First-principles data

We ran r²SCAN+rVV10 on the reaction MoO2Cl2 → MoO2Cl* + Cl* (dissociative adsorption) on bare Si(100), with buckled dimers (p(2×2)) (1.18 nm² cell) (remark: not checked against measurements; a more strongly bound state lies off this path; an electron probably moves on adsorption; the surface has already gained unpaired spins) and found that its adsorption energy before reaction (negative if bound) is -2.64 eV.